DFT results

a-InGaZnO4 cooled at a rate of 270 × 10¹² K/s, O vacancy holding one H (charge 0; as H on metal; the missing O was bonded to 1 In and 2 Ga; nearest metals Ga at 1.7 Å, Ga at 1.7 Å, Zn at 2.9 Å, In at 3.4 Å and Zn at 3.5 Å)
functional: r2SCAN
remark: not checked against measurements; a learned potential made the glass; this form is never the stable one in HSE06
standard deviation of the full EPR spectrum due to In, Ga and H hyperfine splittings: 382.4 mT
square root of the second central moment of the full EPR spectrum due to In, Ga and H hyperfine interactions without the nucleus contributing most: 11.6 mT
normalized participation ratio of the spin density (~170-atom cell): 0.045

amorphous indium gallium zinc oxide with an atomic ratio of In:Ga:Zn = 2:1:1, O vacancy with one H 3.4 Å away (charge 0; as H on metal; the missing O was bonded to 3 In and 1 Zn; the metals nearest to the vacant site are Ga at 1.7 Å, In at 1.8 Å, In at 2.3 Å, Zn at 2.9 Å and In at 3.6 Å)
functional: LAK on r2SCAN geometries
remark: not checked against measurements; a learned potential made the glass; this form is never the stable one in HSE06
standard deviation of the full EPR spectrum due to In, Ga and H hyperfine splittings: 111.4 mT
square root of the second central moment of the full EPR spectrum due to In, Ga and H hyperfine interactions without the nucleus contributing most: 50.0 mT
normalized participation ratio of the spin density (~170-atom cell): 0.039